DFT results

Task: estimate the PBEsol on HSE06 geometries result for Mg on Al's site next to Y on Al's site in wurtzite AlN in P63mc (charge 0, spin 1/2, about Cs symmetry, nucleus: Al with 4 N at 1.87 to 1.90 Å, 4.52 Å from the atom with the most spin, mean of 2 alike) (remark: the isotropic part lacks core polarization).
Answer: isotropic component of the aluminum-27 hyperfine interaction -0.40 MHz and axial part b of the aluminum-27 hyperfine interaction (A∥ = A_iso + 2b) 1.31 MHz

Task: estimate the PBEsol on HSE06 geometries result for a vacancy–Y defect pair (Vac_O–Y_Al) in α-Al₂O₃ in #167 (charge +1, spin 1/2, about C1 symmetry, nucleus: Al with 5 O at 1.79 to 1.98 Å, 2.94 Å from the atom with the most spin) (remark: the isotropic part lacks core polarization).
Answer: isotropic component of the aluminum-27 hyperfine interaction 57.8 MHz and axial part b of the aluminum-27 hyperfine interaction (A∥ = A_iso + 2b) 8.12 MHz